Simulation summary

amorphous WO3 slab model of tungsten native oxide with 4.1 OH/nm² relative to an amorphous SiO2 slab with 4.1 OH/nm², initial uptake of (cyclopentadienyl)trimethoxohafnium with no inhibitor, P_prec = 10 Pa | transition-state theory on HSE06-D3(BJ)//r2SCAN+rVV10 (no better than guessing on published processes) (remark: r2SCAN+rVV10 missed its lab check on sticking probabilities; first steps on ideal surfaces, not a film's selectivity; one patch of a glass that a learned potential made; the slab has a lower form; this approach missed its lab check on selectivity; uptake on oxidised W may be too high) | log10 of the uptake rate on oxidised W over that on SiO2 (150 °C): 0.0 | log10 of the uptake rate on oxidised W over that on SiO2 (250 °C): 0.0 | log10 of the uptake rate on oxidised W over that on SiO2 (350 °C): 0.4